Calculated properties

crystal	space group	functional	remark	alloy formation enthalpy from the P4/mbm parent compounds La2Ni2Sn and Lu2Ni2Sn [meV atom⁻¹]
LaLuNi2Sn	Cmmm, #65	MS0	doubtful: it includes the strain energy of another functional's geometry	29.94